HSE06 hybrid DFT predicts that Ba2Sr2Se3Te in Pmmm (-1% biaxial strain in the (001) plane) has a theoretical band gap of 2.56 eV. r2SCAN meta-GGA predicts that rhombohedral potassium hexafluoroosmate(V) in R3̄ has a theoretical band gap of 2.02 eV. HSE06+D3(BJ) gives trigonal W₂HfS₅Te in P3m1 a theoretical band gap of 0.00 eV. HSE12s gives Hf5Ru4Co in P4/mmm a theoretical band gap of 0.00 eV.